Simulation summary

Within rev-vdW-DF2, a single Pb adatom on clean tetragonal W2N(001) (β-Mo2N structure) (remark: the surface is metastable, as it has a lower form) is found to have a distance to the nearest W atom (at its lowest site) of 2.96 Å, a height above the clean surface's outermost atom (at its lowest site) of 1.84 Å, a Bader charge (at its lowest site) of -0.10 e and a magnitude of its Hirshfeld spin moment (at its lowest site) of 0.00 μB.

Within r²SCAN+rVV10, a gallium adatom on tungsten (100) (remark: the slab's magnetism may be an artefact) is found to have a distance to the nearest W atom (at its lowest site) of 2.63 Å, a height above the clean surface's outermost atom (at its lowest site) of 1.31 Å, a Bader charge (at its lowest site) of -0.40 e and a magnitude of its Hirshfeld spin moment (at its lowest site) of 0.00 μB.

Within DFT-PBEsol, a lone Co adatom on the W-alloyed Cu(100) surface, with W in 25% of top-layer sites (remark: a lower site may have been missed; the adatom is metastable, as it's lower once it enters or rearranges the surface; the adatom is partly embedded, or the surface buckles under it; the added element's arrangement is assumed) is found to have a distance to the nearest W atom (at its lowest site) of 2.17 Å, a height above the clean surface's outermost atom (at its lowest site) of 1.24 Å, a Bader charge (at its lowest site) of -0.11 e and a magnitude of its Hirshfeld spin moment (at its lowest site) of 1.04 μB.